[rev-vdW-DF2//r2SCAN+rVV10] Si(110) terminated with 1 ML H (one per top Si atom) and loaded with 1.6 HF/nm², removal of one surface atom as SiF2(g), cell area 1.25 nm² (remark: not checked against measurements; a rebuilt layer, which a real surface needn't reach; an upper bound): energy of removal at the most favourable site found, using surface ligands where any are needed = 1.47 eV